We ran DFT-r2SCAN on Ca₂Ir₂Pt intermetallic (No. 71) and found that its absorptive part of the interband relative permittivity at 3 eV is 11 and its absorptive part of the interband relative permittivity at 5 eV is 7.5.
We ran DFT-r2SCAN on Au₂In₃Sn intermetallic (No. 160) and found that its absorptive part of the interband relative permittivity at 0.5 eV is 85, its absorptive part of the interband relative permittivity at 0.75 eV is 33, its absorptive part of the interband relative permittivity at 1 eV is 21, its absorptive part of the interband relative permittivity at 1.25 eV is 20, its absorptive part of the interband relative permittivity at 1.5 eV is 26 and its absorptive part of the interband relative permittivity at 2 eV is 36.
We ran DFT-r2SCAN on SrMgRh₂Ge₂ (strontium magnesium rhodium germanide) (No. 99) and found that its absorptive part of the interband relative permittivity at 3 eV is 9.5 and its absorptive part of the interband relative permittivity at 5 eV is 6.1.
We ran DFT-r2SCAN on hafnium metal (Hf) (No. 63) and found that its absorptive part of the interband relative permittivity at 3 eV is 16 and its absorptive part of the interband relative permittivity at 5 eV is 8.4.
When La₂YGaO (lanthanum yttrium gallium oxide) (No. 123) is calculated with DFT-r2SCAN, the absorptive part of the interband relative permittivity at 3 eV is 9.3 and the absorptive part of the interband relative permittivity at 5 eV is 7.1.
When Y₃SnSe₂ (yttrium tin selenide) (No. 15) is calculated with r2SCAN+rVV10, the absorptive part of the interband relative permittivity at 0.5 eV is 15, the absorptive part of the interband relative permittivity at 0.75 eV is 6.8, the absorptive part of the interband relative permittivity at 1 eV is 5.1, the absorptive part of the interband relative permittivity at 1.25 eV is 5.2, the absorptive part of the interband relative permittivity at 1.5 eV is 7.9 and the absorptive part of the interband relative permittivity at 2 eV is 8.8.
We ran DFT-r2SCAN on BaMg₃Rh₂ intermetallic (No. 191) and found that its absorptive part of the interband relative permittivity at 0.5 eV is 53, its absorptive part of the interband relative permittivity at 0.75 eV is 50, its absorptive part of the interband relative permittivity at 1 eV is 29, its absorptive part of the interband relative permittivity at 1.25 eV is 16, its absorptive part of the interband relative permittivity at 1.5 eV is 12 and its absorptive part of the interband relative permittivity at 2 eV is 11.
We ran DFT-r2SCAN on SrCu3Al5 (Cmcm) and found that its absorptive part of the interband relative permittivity at 0.5 eV is 53, its absorptive part of the interband relative permittivity at 0.75 eV is 45, its absorptive part of the interband relative permittivity at 1 eV is 44, its absorptive part of the interband relative permittivity at 1.25 eV is 32, its absorptive part of the interband relative permittivity at 1.5 eV is 30 and its absorptive part of the interband relative permittivity at 2 eV is 24.
When BaPt₂Bi₂ intermetallic (No. 11) is calculated with r2SCAN+rVV10, the absorptive part of the interband relative permittivity at 0.5 eV is 62, the absorptive part of the interband relative permittivity at 0.75 eV is 36, the absorptive part of the interband relative permittivity at 1 eV is 26, the absorptive part of the interband relative permittivity at 1.25 eV is 20, the absorptive part of the interband relative permittivity at 1.5 eV is 16 and the absorptive part of the interband relative permittivity at 2 eV is 12.
When EuHgSn intermetallic (No. 186) is calculated with DFT-r2SCAN, the absorptive part of the interband relative permittivity at 3 eV is 12 and the absorptive part of the interband relative permittivity at 5 eV is 5.5.
When La₄PNS₂ (No. 10) is calculated with DFT-r2SCAN, the absorptive part of the interband relative permittivity at 0.5 eV is 38, the absorptive part of the interband relative permittivity at 0.75 eV is 11, the absorptive part of the interband relative permittivity at 1 eV is 6.3, the absorptive part of the interband relative permittivity at 1.25 eV is 3.1, the absorptive part of the interband relative permittivity at 1.5 eV is 1.6 and the absorptive part of the interband relative permittivity at 2 eV is 0.72.
We ran DFT-r2SCAN on TaMnAl₂ intermetallic (No. 99) and found that its absorptive part of the interband relative permittivity at 3 eV is 29 and its absorptive part of the interband relative permittivity at 5 eV is 13.